Calculated properties

tetragonal strontium titanate (space group I4/mcm), nearest-neighbor H_i–Al_Ti pair, charge +1, spin 1/2, about C1 symmetry, nucleus: O with 2 Ti at 1.94 to 1.99 Å and 3 Sr at 2.63 to 2.85 Å, 5.25 Å from the atom with the most spin; r2SCAN on HSE06 geometries (remark: some of the distortion may be the host's own; in a test radical the isotropic part was over 25% off the all-electron value); a_iso(¹⁷O): -5.95 MHz; anisotropic ¹⁷O hyperfine coupling constant b (A∥ = a + 2b): -5.20 MHz
pristine Si(100) in the p(2×2) asymmetric-dimer structure, one impact of a neutral 50 eV Xe atom, at normal incidence, aiming point 0.1 Å from the highest Si atom, line of incidence 0.10 Å from surface Si and 1.82 Å from Si at a depth of 1.4 Å, substrate at 0 K, when the force on the projectile peaks; r2SCAN+rVV10 on r2SCAN geometries (remark: not checked against measurements; one trajectory, not a mean); system potential energy measured from that of the unperturbed target and the free projectile: 8.27 eV
Co2(CO)8/Si2H6 thermal ALD of CoSi2 (Co2(CO)8 dosed first) on Si-terminated CoSi2(111), doses: 10 Pa for 2 s then 100 Pa for 10 s, with 5 s purges; a mean-field microkinetic model on RPBE//rev-vdW-DF2 (worse than guessing on published processes) (remark: this model missed its lab check; growth from the precursor alone may be false; the model has no sink for the precursor's carbon, so any that stays limits growth; no sign that the precursor is stable); upper bound of the ALD temperature window, 50–400 °C scan: 275 °C
a-HfO2 on a-InGaZn4O7, O atom (bonded to 1 Si at 1.70 Å, 1 Ga at 1.99 Å and 1 In at 2.14 Å; bonded to the added Si; 3.3 Å into the amorphous InGaZn4O7 from the interface) at Si on Zn's site with added H (charge +3; 3.7 Å into the amorphous InGaZn4O7 from the interface) in a stack; r2SCAN ΔSCF on HSE06 geometries (remark: atoms' shifts narrowly missed their lab check; one small model of the interface; includes a wider rearrangement of the stack); O 1s binding energy shift relative to the average inside the defect-free amorphous InGaZn4O7: 2.08 eV
Al_Si substituent at a Si dangling-bond site with three N back-bonds near the Si3N4/polar-GaN interfaces, Si3N4/GaN interface #2 (N-polar, (000-1)), 1.0 Å on the amorphous Si3N4 side; HISS (remark: one site in one model; a hybrid's energy for a metal is a doubtful reference; not checked against measurements); passivation reaction energy (negative if exothermic) exchanging atoms with fcc Al and Si (Fermi level at mid-gap of GaN): -0.68 eV
3C-SiC (space group F-43m), Au on Si's site, 3C polytype, charge +2, spin 1/2, about C3v symmetry, nucleus: Si with 4 C at 1.87 to 1.88 Å, 1.88 Å from the atom with the most spin, mean of 3 alike; DD-PBE0 on HSE06 geometries; N↑ − N↓ in the atom's Voronoi cell: 0.007 electrons
single Sb adatom at a close-packed step of Cu(100); transition-state theory on PBEsol with r2SCAN+rVV10's prefactor (remark: the same calculation in r2SCAN+rVV10 missed its lab check on barriers; the prefactor is assumed, and may be tenfold off); Γ_ex per path for step descent at 25 °C: 140 s⁻¹; Γ_ex per path for step descent at 100 °C: 16000 s⁻¹; Γ_ex per path for step descent at 250 °C: 3.6e+06 s⁻¹; Γ_ex per path for step descent at 400 °C: 7.3e+07 s⁻¹
TiSi2 (space group Fddd), Be on Si's site, rich limits set by the pure elements or spontaneous vacancies, ignoring other compounds; DFT-r2SCAN (remark: not checked against measurements); heat of solution of bulk beryllium at the Ti-rich limit: 0.31 eV; heat of solution of bulk beryllium at the Si-rich limit: 1.10 eV